[HSE06 hybrid DFT] zircon-type hafnium(IV) silicate, point defect F(O), in its lowest form at each charge (remark: a doubtful state; not checked against measurements): ε(+1/-1) − Ev = 5.50 eV, pressure coefficient of the (+1/-1) transition level relative to the valence band maximum = 12 meV/GPa, pressure coefficient of EC − ε(+1/-1) = 13 meV/GPa
[DD-r2SCAN] A-type lanthanum sesquioxide, point defect Mn(La), net spin 1 μB at charge +3 and 2 μB at charge +2 (remark: the spin is unsure; may be a broken-symmetry spin state; the host itself traps this carrier about as well): ε(+3/+2) − Ev = 1.03 eV, Ec − ε(+3/+2) = 5.01 eV